ordered Mg0.25Zn0.75S (P3m1, no. 156) by PET-MAD-S 1.6+D3(BJ) (machine-learned potential) -> enthalpy of formation -1.21 eV/atom